otherwise H-passivated Ge(001)-2×1 surface, reaction NH3(g) → NH2* + H* (dissociative adsorption) at the two atoms of one dimer (bare Ge and bare Ge), 2.56 nm² simulation cell by r2SCAN+rVV10 -> formed N-Ge bond length in the final state (FS) 1.86 Å, formed H-Ge bond length in the final state (FS) 1.54 Å